Simulation summary

HSE06 hybrid DFT gives the Zr–Zr complex (Zr_Al–Zr_Al) in α-Al₂O₃ (space group R-3c) (charge -1, spin 1/2, about Ci symmetry, nucleus: Al with 6 O at 1.85 to 2.00 Å, 3.55 Å from the atom with the most spin, mean of 2 alike) (remark: the isotropic part lacks core polarization) an isotropic ²⁷Al hyperfine coupling a of 7.09 MHz and an axial ²⁷Al hyperfine coupling b (A∥ = a + 2b) of 0.53 MHz.
HSE06 hybrid DFT gives the Zn–S complex (Zn_Al–S_N) in AlN (charge +1, spin 1/2, about Cs symmetry, nucleus: Al with 4 N at 1.89 to 1.91 Å, 1.91 Å from the atom with the most spin) (remark: the isotropic part lacks core polarization) an isotropic ²⁷Al hyperfine coupling a of -21.9 MHz and an axial ²⁷Al hyperfine coupling b (A∥ = a + 2b) of 0.63 MHz.